First-principles data

r²SCAN on a learned potential's paths gives F migration by the interstitial mechanism in alpha-AlF3 (R-3c) (charge: -1, path: the easiest that leads in all three directions) a migration energy for three-dimensional diffusion of 0.69 eV.
r²SCAN on a learned potential's paths gives O migration by the vacancy mechanism in Ti3SnO8 (P2) (charge: -2, path: the easiest that leads in all three directions) a migration energy for three-dimensional diffusion of 1.47 eV.